Computed values

stillwellite-type LaGeBO5 (#144) / r2SCAN / rms displacement along one axis at 0 K (La): 0.033 Å / rms displacement along one axis at 0 K (Ge): 0.035 Å / rms displacement along one axis at 0 K (B): 0.050 Å / rms displacement along one axis at 0 K (O): 0.058 Å
TlSb4F13 (#82), hole transport / r2SCAN + spin-orbit coupling (remark: The holes are so heavy that they may hop rather than move in bands, which the calculation assumes) / Seebeck coefficient at 300 K (doping 1e+18 per cm³): 715 μV/K / Seebeck coefficient at 300 K (doping 1e+19 per cm³): 517 μV/K / Seebeck coefficient at 300 K (doping 1e+20 per cm³): 320 μV/K / Seebeck coefficient at 300 K (doping 1e+21 per cm³): 127 μV/K